{"compound": "La2Fe5B4", "space_group": "Fmmm", "method": "r²SCAN", "shear modulus [GPa]": 80.1, "Young's modulus [GPa]": 202, "Poisson ratio": 0.26, "density [g/cm³]": 7.05, "hydrostatic bulk modulus [GPa]": 140, "universal anisotropy index": 0.42}
{"compound": "triclinic V5S8 (pentavanadium octasulfide)", "space_group": "No. 2", "method": "r²SCAN", "shear modulus [GPa]": 47.8, "Young's modulus [GPa]": 115, "Poisson ratio": 0.20, "density [g/cm³]": 3.75, "hydrostatic bulk modulus [GPa]": 64.1, "universal anisotropy index": 0.12, "lab value": "V5S8 (C2/m): density 3.9 g/cm³ (single crystal, F2/m setting, measured density)"}
{"compound": "gallosilicate sodalite Na4Ga3Si3O12Cl", "method": "r²SCAN", "shear modulus [GPa]": 25.1, "Young's modulus [GPa]": 66.0, "Poisson ratio": 0.32, "density [g/cm³]": 2.85, "hydrostatic bulk modulus [GPa]": 60.1, "universal anisotropy index": 0.25}
{"compound": "LaCu4Si3", "space_group": "P4/mmm", "method": "r²SCAN", "shear modulus [GPa]": 59.2, "Young's modulus [GPa]": 152, "Poisson ratio": 0.28, "density [g/cm³]": 6.28, "hydrostatic bulk modulus [GPa]": 117, "universal anisotropy index": 0.10}
{"compound": "tetragonal Ca2TiPt4Ga3", "space_group": "No. 115", "method": "r²SCAN", "shear modulus [GPa]": 38.1, "Young's modulus [GPa]": 103, "Poisson ratio": 0.36, "density [g/cm³]": 9.93, "hydrostatic bulk modulus [GPa]": 119, "universal anisotropy index": 0.86}
{"compound": "orthorhombic YRh5As2", "space_group": "No. 71", "method": "r²SCAN", "shear modulus [GPa]": 74.5, "Young's modulus [GPa]": 197, "Poisson ratio": 0.32, "density [g/cm³]": 9.67, "hydrostatic bulk modulus [GPa]": 183, "universal anisotropy index": 0.59}
{"compound": "tetragonal CaZnSi2N4", "space_group": "No. 82", "method": "r²SCAN", "shear modulus [GPa]": 81.4, "Young's modulus [GPa]": 210, "Poisson ratio": 0.29, "density [g/cm³]": 4.03, "hydrostatic bulk modulus [GPa]": 159, "universal anisotropy index": 2.6}
{"compound": "rhombohedral CuAu4Al2", "space_group": "No. 166", "method": "r²SCAN", "shear modulus [GPa]": 30.8, "Young's modulus [GPa]": 85.7, "Poisson ratio": 0.39, "density [g/cm³]": 13.1, "hydrostatic bulk modulus [GPa]": 131, "universal anisotropy index": 1.3}